Computed values

Task: estimate the GGA-PBEsol result for monoclinic Cd3ZnS4 [Cm].
Answer: atomic volume 23.4 Å^3/atom

Q: What does r²SCAN give for the (100) orthorhombic perovskite SrNbO3 surface (5.7-Å-thick slab)?
A: The computed Eg is 0.00 eV.

Q: What does HSE give for F-site S (site 2 of 3) in triclinic Pd2F5 [P-1] (1 out of 20) (remark: doubtful: it includes the strain energy of another functional's geometry)?
A: The substitution energy E_sub is 1.71 eV.

Q: What does GGA-PBEsol give for tetragonal Pd7AlGe2 [I4/mmm]?
A: The density of states within about 0.2 eV of the Fermi energy is 0.293 states/eV per atom, the modulus of rigidity (Hill average) is 58.29 GPa, the Young's modulus (Voigt–Reuss–Hill average) is 157.3 GPa, the elastic stiffness coefficient c11 is 236.6 GPa, the elastic stiffness coefficient c12 is 150.7 GPa and the elastic stiffness coefficient c13 is 139.8 GPa.

Q: What does r²SCAN+D3(BJ)-ATM+SOC give for Ga-site Cd (site 4 of 4) in triclinic Ga2AsSb [P1] (1 out of 16) (remark: doubtful: it includes the strain energy of another functional's geometry)?
A: The substitution energy E_sub is 0.93 eV.

Task: estimate the r²SCAN+SOC result for the (110) tetragonal ScPt2In surface [P4/mmm] (17.0-Å-thick slab).
Answer: workfunction 4.29 eV

Task: estimate the r²SCAN result for In-site Hg (site 3 of 3) in monoclinic In2AlAs3 [C2] (25% Hg doping).
Answer: length of lattice vector a 13.44 Å, unit-cell parameter b 5.988 Å, cell parameter along the c axis 8.352 Å, ⟨dNN⟩ (dopant site, 4-fold coordination) 2.637 Å and ΔV/V (per-atom volumes) -0.252 %

Task: estimate the r²SCAN result for the (11-20) rhombohedral Lu2Te3 surface [R-3] (7.3-Å-thick slab).
Answer: E_vac − E_CBM 3.76 eV

Task: estimate the GGA-PBEsol result for a neutral missing Pt atom in tetragonal Mg4YPt2 [P42/mnm] (periodic cell with 28 atoms).
Answer: density of states within about 0.4 eV of the Fermi energy 0.549 states/eV per atom

Task: estimate the r²SCAN result for the (110) tetragonal W3MoCr2 surface [P4/mmm] (4.3-Å-thick slab).
Answer: workfunction 4.65 eV

Task: estimate the HSE06+D3(BJ) result for a neutral Sc vacancy (next to 3 Se and 3 Te) in ScSbSe2Te [P1] (30-atom cell, from the pure elements) (remark: doubtful: it includes the strain energy of another functional's geometry).
Answer: formation energy E_f 5.40 eV

Q: What does MVS give for the (001) orthorhombic TaPt surface [Pmma] (19.9-Å-thick slab)?
A: The workfunction is 3.89 eV.

Q: What does LDA give for a neutral missing Ba atom in rhombohedral Ba2Pd6SiP [R-3m] (periodic cell with 30 atoms)?
A: The density of states within about 0.4 eV of the Fermi energy is 0.341 states/eV per atom.

Q: What does HSEsol give for a neutral missing Pt atom (site 1 of 3) in trigonal TaPt3S4Se4 [P3m1] (periodic cell with 36 atoms)?
A: The density of states within about 0.4 eV of the Fermi energy is 0.319 states/eV per atom.

Q: What does r²SCAN+D3(BJ)-ATM give for the (100) tetragonal Zr2InAl surface [I-4m2] (6.2-Å-thick slab)?
A: The workfunction is 3.80 eV.

Task: estimate the HSE result for As-site Sb (next to 4 Y and 2 Zr) in orthorhombic Y3ZrAs4 [Cmmm] (1 out of 16).
Answer: density of states within about 0.4 eV of the Fermi energy 0.215 states/eV per atom

Task: estimate the HSE result for a (0001)-cut slab of Li2NiO2 (about 10 Å thick, with copper in place of the outermost lithium).
Answer: max. atomic spin moment ms 1.678 μ_B

Q: What does r²SCAN+rVV10 give for Te substituting for I (3-fold site) in PtPbBi6I12 [R-3] (1 in 24)?
A: The substitution energy E_sub is 1.16 eV.

Q: What does r²SCAN give for Ba2Sr6Au [Fm-3m]?
A: The length of lattice vector a is 12.46 Å.

Q: What does r²SCAN give for a neutral missing Se atom (site 1 of 4) in triclinic Mg2Pb5Se7 [P-1] (28-atom cell, μi = μi(pure element))?
A: The formation energy E_f is 2.68 eV.

Q: What does DSH give for In-site Pb (site 2 of 2) in rhombohedral Zn3In2Se6 [R3] (1 out of 6)?
A: The computed widest band gap in the vicinity of the Fermi level is 0.713 eV, the total spin moment per cell is 1 μ_B and the max. atomic spin moment ms is 0.143 μ_B.

Task: estimate the GGA-PBEsol result for a neutral Se vacancy (next to 4 Mg) in Mg2Zn3SSe4 [R3m] (40-atom cell, from the pure elements).
Answer: formation energy E_f 3.59 eV

Q: What does PET-OMAD-S (machine-learned potential) give for trigonal Ga3AlP2Sb2 [P3m1]?
A: The modulus of rigidity (Hill average) is 29.93 GPa, the Young's modulus (Voigt–Reuss–Hill average) is 77.08 GPa, the elastic stiffness coefficient c11 is 99.07 GPa, the elastic stiffness coefficient c12 is 44.15 GPa, the elastic stiffness coefficient c13 is 31.41 GPa and the elastic stiffness coefficient c33 is 133.4 GPa.

Task: estimate the SG4 result for Ta2Mo2S7Te [P3m1].
Answer: density of states within about 0.4 eV of the Fermi energy 0.399 states/eV per atom